Computed values

When SiO2 (amorphous) is measured, the ionisation energy is 9.4 eV. PBE+D3 predicts that alpha-cristobalite SiO2(100) (7.6 Å thick) has an ionisation energy of 8.0 eV.